Calculated properties

At the CCSD(T)//ωB97X-D3(BJ) level, the gas-phase ion-pair formation e⁻ + Zr(NH2)2(NMe2) → Zr(NH2)2⁻ + NMe2⁺ (rearranged) + e⁻ (remark: not checked against measurements) shows a thermochemical threshold at 0 K of 9.23 eV.
At the r2SCAN on HSE06 geometries level, the (Hᵢ–Ti_Hf) defect complex in o-hafnia in Pca2₁, orthorhombic (q = +2, S = 1/2, approximately C1 symmetry) (remark: the electron may be partly the host's own) shows a summed spin population Σρ(H) of 0.00 electrons, a summed spin population Σρ(Hf) of -0.02 electrons, a summed spin population Σρ(O) of 1.06 electrons and a summed spin population Σρ(Ti) of -0.04 electrons.
At the r²SCAN level, a Ga atom (bonded to 4 O; 3.33 Å from the defect) at an O vacancy holding one H (charge -1; as H on metal; the missing O was bonded to 4 Ga; nearest metals Ga at 1.4 Å, Ga at 1.8 Å, Ga at 2.3 Å, Ga at 2.5 Å and Ga at 3.3 Å) in amorphous In-Ga oxide (In:Ga = 1:5) (remark: such values missed their lab check; a learned potential made the glass; it may ionize in a larger cell; metals trap two of the electrons, and in HSE06 such forms are almost never as stable as charge +1) shows a ⁷¹Ga quadrupolar coupling constant C_Q of 25.4 MHz and an asymmetry parameter η of the electric field gradient tensor of 0.76.
According to RPBE//rev-vdW-DF2, SiH₃N(CH₃)₂/NbSi₂(101̄2) (Si termination, N(CH₃)₂ precoverage 3.9 nm⁻²) (cell cross-section 1.53 nm^2) (remark: the same calculation in rev-vdW-DF2 missed its lab check on clean surfaces; an adsorbed state may be short-lived; it may split as it lands; it binds differently on the clean surface) has an adsorption energy difference from the bare surface (positive if weaker) of 0.88 eV.
According to rev-vdW-DF2, CO-precovered Rh(211) (7.3 CO per nm²) with adsorbed RhCl(PF₃)₂ (cell cross-section 1.78 nm^2) (remark: it may split as it lands) has a shortest Rh(adsorbate)–Rh(surface) bond length of 2.69 Å, a minimum bond length from adsorbed-species chlorine to surface rhodium of 2.36 Å, a minimum bond length from adsorbed-species phosphorus to surface rhodium of 2.52 Å, an internal Rh-Cl bond length of the adsorbate of 2.48 Å, a longest Rh-P bond length in the adsorbate of 2.29 Å and a longest F-P bond length in the adsorbate of 1.59 Å.
According to harmonic transition-state theory on r2SCAN+rVV10//rev-vdW-DF2, the reaction H2* → 2 H* on Ru(0001) precovered with 5.9 C2H5 per nm² (1.02 nm² cell) (remark: the same calculation in rev-vdW-DF2 missed its lab check on clean surfaces' barriers; no saddle, as the path falls straight to the products) has a lg(k_rev/s⁻¹) at 300 °C, site-normalised, unit coverages of 4.3.
According to ωB97M-V/C-PCM//B3LYP-D4, the aqueous cleavage of the Sn-O bond of Sn(OH)-OSnOH (a cluster model of SnO) by H2O2 (keeping its O-O bond) (3 further explicit waters, etchant at 1 mol/L, a path on which the metal first binds the new group) (remark: this method missed its lab check; the metal has fewer neighbors than in many solids, so may react far more easily than its film; the metal may hold too few waters; ωB97M-V's barriers on metals are below measured ones; forms with a further bridge, which can be much lower, were left out) has a maximum Gibbs energy rise from the reactants or any minimum to a later transition state at 25 °C of 37.5 kJ mol⁻¹ and a log10 of the reaction rate per bond in 1/s from the Eyring equation at 25 °C with 1 M etchant of 6.2.
According to r²SCAN, an O atom (bonded to 2 Ga and 1 Zn; 3.57 Å from the defect) at an O vacancy (charge +2; the missing O was bonded to 2 Ga and 1 Zn; nearest metals Ga at 1.9 Å, Ga at 2.2 Å, Zn at 2.5 Å, Ga at 3.4 Å and Ga at 3.5 Å) in Ga-Zn-O in the amorphous phase (Ga:Zn at. ratio 2:1) (remark: not checked against measurements; a learned potential made the glass; without the cell's charged background, about 0.2 eV higher per unit of positive charge; with the core hole its sign may differ) has an initial-state O 1s core-level binding energy shift relative to the O average in the defect-free film of -0.25 eV and a defect-induced initial-state shift in the O 1s binding energy of the same atom of 0.00 eV.
According to HSE06 on r2SCAN geometries, a Ga atom (bonded to 4 O; 2.54 Å from the defect) at interstitial H (charge -1; as a hydroxyl; nearest metals Ga at 2.5 Å, Ga at 2.6 Å, In at 2.8 Å, Ga at 2.8 Å and Ga at 3.6 Å) in amorphous In-Ga-Zn oxide (In:Ga:Zn = 1:4:1) (remark: such values missed their lab check; a learned potential made the glass; metals trap two of the electrons, and in HSE06 such forms are almost never as stable as charge +1) has a ⁷¹Ga quadrupolar coupling constant C_Q of -20.7 MHz.
At the PBE0-D3(BJ)/SMD//B3LYP-D4 level, wet-chemical scission of the organosilicate low-k model compound Si(CH₃)₂(OH)–OSi(OH)₃ at its Si–O bond by HF₂⁻ plus NH₄⁺ in aqueous medium (reactants plus 3 explicit H2O, preformed etchant complex conc. 1 M, associative mechanism) (remark: this method missed its lab check) shows a free energy of the pre-reaction complex with respect to the isolated reactants at 25 °C of -1.7 kJ mol⁻¹, a free energy of the Si–F bond-forming transition state TS1 relative to the isolated reactants at 25 °C of 69.2 kJ mol⁻¹, a Gibbs free energy of the intermediate (adduct) relative to the separated reactants at 25 °C of 60.3 kJ mol⁻¹, a relative Gibbs energy of TS2 (Si-O cleavage and H transfer, 25 °C, separated reactants = 0) of 64.9 kJ mol⁻¹ and a ΔGPC relative to isolated reactants (T = 25 °C) of 9.5 kJ mol⁻¹.
According to LAK on r2SCAN geometries, a Zn atom (bonded to 4 O; 2.91 Å from the defect) at an O vacancy holding one H (charge +1; as H on metal; the missing O was bonded to 2 In and 2 Zn; nearest metals Zn at 2.0 Å, In at 2.3 Å, In at 2.3 Å, Zn at 3.0 Å and Zn at 3.1 Å) in amorphous In-Ga-Zn-O (In:Ga:Zn = 2:1:3) (remark: such values missed their lab check; a learned potential made the glass) has a ⁶⁷Zn NQCC (C_Q) of 19.0 MHz.
According to BEEF-vdW on rescaled rev-vdW-DF2 geometries, O diffusion away from the bulk at the Si-terminated Mo₃Si(110) surface (most weakly bound atom of a 4.4 atoms/nm² O adlayer (3 per cell), the rest remaining adsorbed, from its most stable site at a depth of 2.15–4.3 Å to its most stable subsurface site within 2.15 Å of the surface) (remark: not checked against measurements; not the effective barrier, as the route passes a lower minimum that would trap the atom) has a saddle-point energy relative to the initial site, ZPE not included of 0.46 eV.
At the r2SCAN on r2SCAN+rVV10 geometries level, anatase TiO₂ (101) (bulk I41/amd, free-standing slab, 6 cation layers) (2×1 lateral cell (39 Å²), no adsorbates, 1 substitutional Ce at Ti sites, dopants in cation layer 1 from the surface) (remark: the same calculation in r2SCAN+rVV10 missed its lab check) shows a Ce segregation energy from the middle of the slab, negative values favourable of -1.001 eV per Ce.
According to r2SCAN+rVV10, the reaction C=C + HCl → C(Cl)-CH of one molecule with one C=C bond in hydrogenated amorphous carbon with 36 atomic percent hydrogen (simulated as C₉₆H₅₄) (at one 1.34 Å bond picked for a low transition state, with the attacked C bonded to 3 C, and the double bond's other C to 1 H and 2 C at angles of 119° and 126° to the bond, in the product) (remark: the glass is a bond-switching model) has a distance from the attacked C to the double bond's other C of 1.52 Å, a C–Cl_mol distance at the attacked C of 1.87 Å, a distance between the attacking molecule's chlorine and the transferring hydrogen of 2.76 Å and a distance from the double bond's other C to the transferred H of 1.10 Å.
At the PBEsol ΔSCF on r2SCAN+rVV10 geometries level, a C atom (in CHO2; bonded to H and 2 O) of reacted HCOOH (split into CHO2 (on Zn) and H (on O)) on unfunctionalized (101̄0) face of ZnO in the wurtzite structure (at a coverage of 0.75/nm²) (remark: not checked against measurements; other products may be lower; less sure, as electrons probably drifted into a level that the hole pulls down) shows a C 1s core-level shift relative to C bonded to H and 2 O in gas-phase HCOOH of -2.19 eV.
According to HISS, the (Ge_Si–Au_Si) defect complex in silicon (Si) (spin magnetic moments of 3 and 2 μB in charge states 0 and -1, respectively, metastable in charge state -1) (remark: the spin is unsure; the pair isn't bound at some charges; such values missed their lab check) has a Franck–Condon relaxation energy in charge state 0 after a vertical transition from charge state -1 of 0.18 eV, a S (q = 0, from the q = -1 geometry) of 11, an effective phonon energy at charge 0, 0/-1 configuration coordinate of 16 meV, a Franck–Condon relaxation energy in charge state -1 after a vertical transition from charge state 0 of 0.16 eV, a S (q = -1, from the q = 0 geometry) of 11 and an effective phonon energy at charge -1, 0/-1 configuration coordinate of 15 meV.